Calculated properties

[HSE06] lead ruthenium bismuth oxide Pb₂RuBiO₆ (P2₁/c, monoclinic), (001) surface plane, 12.5 Å thick film (remark: not the ground state): conduction band minimum below the vacuum level = 3.8 eV
[r²SCAN+SOC] Zr6GeBi2 (P-62m), (10-10) surface, 19.8 Å film: density of electronic states g(E) within roughly 0.2 eV on either side of the Fermi level = 0.622 states/eV per atom
[HSE06] intermetallic SrNiCu₂ (R3m, rhombohedral), (11-20) surface plane, 8.2 Å thick film (remark: doubtful: it includes the strain energy of another functional's geometry): surface formation energy = 1.0 J/m2
[r²SCAN] intermetallic Ta₂Ni₉Al (P4/mmm, tetragonal), Mn substitutional on Ta, on 1 of 8 sublattice sites: substitution energy E_sub = -0.9 eV
[PET-MAD-S 1.6 (machine-learned potential)] AlB2-type YB2 (P6/mmm), (10-11) surface, 15.9 Å film: surface formation energy = 2.0 J/m2
[r²SCAN] InGa₂AsSb₂ (Cm, monoclinic), (010) surface plane, 8.6 Å thick film: ionization potential (IP) = 4.8 eV
[HSE06] Zr₃Ti₅PN₇ (C222, orthorhombic), mid pair: density of electronic states g(E) within roughly 0.4 eV on either side of the Fermi level = 0.374 states/eV per atom
[r²SCAN] palladium platinum silver oxide PdPt₂AgO₆ (Cmmm, orthorhombic): crystal density = 9.924 g/cm3, average distance from each atom to its closest neighbor = 2.034 Å, lattice constant a = 7.229 Å, b-axis length = 10.34 Å, lattice parameter c = 3.135 Å, average distance between Pt and its 4 nearest neighbours = 2.022 Å
[PET-OMAD-S (machine-learned potential)] strontium vanadium oxide Sr₅V₄O₁₅ (P-3m1, trigonal): modulus of rigidity (Hill average) = 58.80 GPa, aggregate Young's modulus Y (VRH) = 153.2 GPa, elastic constant C11 = 253.3 GPa, elastic constant C12 = 86.46 GPa, elastic constant C13 = 67.25 GPa, elastic constant C33 = 222.9 GPa
[r²SCAN+SOC] scandium indium antimonide Sc₁₀In₃Sb₃ (P-62m, hexagonal), neutral missing In atom, cell size N_atoms = 32: density of electronic states g(E) within roughly 0.4 eV on either side of the Fermi level = 0.821 states/eV per atom
[AM05] cesium manganese bismuth chloride CsMnBiCl₆ (P312, trigonal), (11-20) surface plane, 6.8 Å thick film: largest atomic spin magnetic moment = 4.460 μ_B
[r²SCAN] Cd4Hg3Te7 (C2), Zn substituting for Cd (site 3 of 4), 1 in 8: lattice constant a = 6.533 Å, b-axis length = 45.68 Å, lattice parameter c = 4.620 Å, average distance from the dopant site to its 4 nearest neighbors = 2.673 Å, relative change in mean atomic volume = -1.482 %